When Hf2OS3 (#11) (carriers: electrons) is calculated with DFT-HSE06, the limited electron density-of-states effective mass (HSE06) is 0.78 m_e.
When ordered CdSb0.5As0.5 (#14) (temperature: 600, bands: hse06, carriers: holes, doping: 19) is calculated with perturbation theory (r2SCAN), the optical dielectric constant (AMSET input) is 19.6.